DFT results

When a Si atom (in C4H13N2Si; bonded to H and 2 N, and to O of the surface) of the adsorbed product of the step O-H* + SiH(NMe2)3 → O-SiH(NMe2)2* + HNMe2 on (101)-oriented α-cristobalite SiO$_{2}$ with a single-silanol surface concentration of 4.9 × 10¹⁴ cm⁻² (coverage 0.61 per nm²) is calculated with PBEsol ΔSCF on r2SCAN+rVV10 geometries (remark: its lab check passed, but had no case like this; the product may have lower forms), the Si 2p3/2 core-electron binding energy (CEBE) from the adsorbate-free substrate's vacuum level on a scale anchored to one measured line is 107.17 eV and the Si 2p3/2 binding energy shift relative to the substrate peak is -1.24 eV. When a surface Si atom (bonded to 3 Co and 3 Si, and to Cl of the adsorbate; level with the adsorbate-free surface's top heavy atom) beside intact adsorbed AlMe2Cl on adsorbate-free CoSi$_{2}$(111) cut to expose an intact Si-Co-Si sandwich layer (coverage 0.91 per nm²) is calculated with PBEsol ΔSCF on r2SCAN+rVV10 geometries (remark: its lab check passed, but had no case like this; at best metastable, as a reacted form is lower), the Si 2p3/2 core-level binding energy relative to E$_{F}$ (calibrated against one experimental peak) is 99.78 eV and the Si 2p3/2 binding energy shift relative to the substrate peak is 0.21 eV. We ran r2SCAN ΔSCF on r2SCAN+rVV10 geometries on a surface Si atom (bonded to 4 Si, and to Hf of the adsorbate; 1.6 Å below the adsorbate-free surface's top heavy atom) beside reacted HfCl4 (split into Cl2Hf (on Si) and 2 × Cl (on Si)) on pristine p(2×2)-reconstructed Si(100) with buckled dimers (coverage 0.85 per nm²) (remark: its lab check passed, but had no case like this; other products may be lower) and found that its Si 2p3/2 core-electron binding energy (CEBE) from the adsorbate-free substrate's vacuum level on a scale anchored to one measured line is 104.25 eV, its Si 2p3/2 binding energy shift relative to the substrate peak is 0.01 eV, its Si 2p3/2 initial-state shift vs. the substrate line is 0.02 eV and its core-hole screening contribution to the Si 2p3/2 BE shift relative to the substrate signal is -0.01 eV. We ran r2SCAN ΔSCF on r2SCAN+rVV10 geometries on a Si atom (in Cl2HSi; bonded to H and 2 Cl, and to Ge of the surface) of reacted SiHCl3 (split into Cl2HSi (on Ge) and Cl (on Si)) on bare Si0.5Ge0.5(100), with buckled dimers (p(2×2)) (coverage 0.82 per nm²) (remark: its lab check passed, but had no case like this; one random arrangement of the alloy; other products may be lower) and found that its Si 2p3/2 core-electron binding energy (CEBE) from the adsorbate-free substrate's vacuum level on a scale anchored to one measured line is 106.71 eV, its Si 2p3/2 binding energy shift relative to the substrate peak is 2.50 eV, its Si 2p3/2 initial-state shift vs. the substrate line is 1.50 eV and its core-hole screening contribution to the Si 2p3/2 BE shift relative to the substrate signal is 1.00 eV. When a Si atom (in H8NSi3; bonded to 3 H and N; Si-N 1.80 Å) of reacted trisilylamine (split into H8NSi3 (on O and Zn) and H (on Ga)) on clean amorphous InGaZnO$_{4}$ surface (coverage 0.86 per nm²) is calculated with r2SCAN ΔSCF on r2SCAN+rVV10 geometries (remark: its lab check passed, but had no case like this; one small patch, and a learned potential made the glass; other products may be lower), the Si 2p3/2 core-electron binding energy (CEBE) from the adsorbate-free substrate's vacuum level on a scale anchored to one measured line is 107.37 eV. We ran PBEsol ΔSCF on r2SCAN+rVV10 geometries on a Si atom (in C2H6Si; bonded to 2 C, and to 3 W of the surface) of the adsorbed product of the step SiMe3* → SiMe2* + Me* (earlier: SiMe3(NMe2) dissociates at its bond to NMe2) on adsorbate-free W (110) facet (coverage 0.88 per nm²) (remark: its lab check passed, but had no case like this; the product may have lower forms) and found that its Si 2p3/2 core-level binding energy relative to E$_{F}$ (calibrated against one experimental peak) is 99.50 eV. We ran r2SCAN ΔSCF on r2SCAN+rVV10 geometries on a Si atom (bonded to H and 3 N) of intact adsorbed SiH(NMe2)3 on bare α-Al2O3(0001) (coverage 0.73 per nm²) (remark: its lab check passed, but had no case like this) and found that its Si 2p3/2 core-electron binding energy (CEBE) from the adsorbate-free substrate's vacuum level on a scale anchored to one measured line is 107.97 eV. We ran RPBE ΔSCF on r2SCAN+rVV10 geometries on a Si atom (bonded to 3 C and Cl) of intact adsorbed SiMe3Cl on uncovered, distorted (100) face of TaN in its cubic phase (coverage 0.65 per nm²) (remark: its lab check passed, but had no case like this; the thin slab distorts; the surface is metastable, as it has a lower form; the slab is probably too thin, so it may be 0.4 eV off; at best metastable, as a reacted form is lower; the hole is probably overscreened in this small cell) and found that its Si 2p3/2 core-level binding energy relative to E$_{F}$ (calibrated against one experimental peak) is 102.30 eV. We ran r2SCAN ΔSCF on r2SCAN+rVV10 geometries on a Si atom (bonded to 3 H, and to 3 Cu of the surface) of intact adsorbed SiH3 on adsorbate-free Cu (111) facet (coverage 1.14 per nm²) (remark: its lab check passed, but had no case like this) and found that its Si 2p3/2 core-level binding energy relative to E$_{F}$ (calibrated against one experimental peak) is 99.58 eV. When a Si atom (bonded to 2 N and 2 C) of intact adsorbed SiMe2(NMe2)2 on pristine RuAl (110) facet (coverage 1.00 per nm²) is calculated with RPBE ΔSCF on r2SCAN+rVV10 geometries (remark: its lab check passed, but had no case like this; the hole is probably overscreened in this small cell), the Si 2p3/2 core-level binding energy relative to E$_{F}$ (calibrated against one experimental peak) is 101.83 eV. When a surface Si atom (bonded to 2 Si and 4 Ti, and to Ru of the adsorbate; 0.1 Å above the adsorbate-free surface's top heavy atom) beside intact adsorbed RuCp2 on clean C54-TiSi$_{2}$(001) (coverage 0.64 per nm²) is calculated with r2SCAN ΔSCF on r2SCAN+rVV10 geometries (remark: its lab check passed, but had no case like this; the thin slab distorts; the surface is metastable, as it has a lower form; partly dissociated, with a bond stretched by over 18%), the Si 2p3/2 core-level binding energy relative to E$_{F}$ (calibrated against one experimental peak) is 99.24 eV, the Si 2p3/2 binding energy shift relative to the substrate peak is 0.27 eV, the Si 2p3/2 initial-state shift vs. the substrate line is 0.30 eV and the core-hole screening contribution to the Si 2p3/2 BE shift relative to the substrate signal is -0.03 eV. When a surface Si atom (bonded to 4 Ni, and to In of the adsorbate; level with the adsorbate-free surface's top heavy atom; one of 2 alike) beside reacted InMe3 (split into CH3In (on Ni and Si) and 2 × CH3 (on Si)) on clean (010) face of orthorhombic NiSi (Pnma, shortest axis b) (coverage 0.89 per nm²) is calculated with PBEsol ΔSCF on r2SCAN+rVV10 geometries (remark: its lab check passed, but had no case like this; the thin slab distorts; the surface is metastable, as it has a lower form; other products may be lower), the Si 2p3/2 core-level binding energy relative to E$_{F}$ (calibrated against one experimental peak) is 99.38 eV and the Si 2p3/2 binding energy shift relative to the substrate peak is -0.39 eV.